Simulation summary

compound  system  functional  remark  harmonic vibrational wavenumber ν̃ [cm⁻¹]
α-cristobalite SiO2(101) with 4.9 single silanols per nm²  band of the O-H stretch of hydrogen-bonded OH bonded to Hf and Si (one mode per cell) at the reacting site before the step O-HfCl3* + HCOOH → O-HfCl2(O2CH)* + HCl (earlier: HfCl4 binds at O-H and loses Cl as HCl), 1.6 nm² cell  rev-vdW-DF2  such values missed their lab check in r2SCAN+rVV10  3392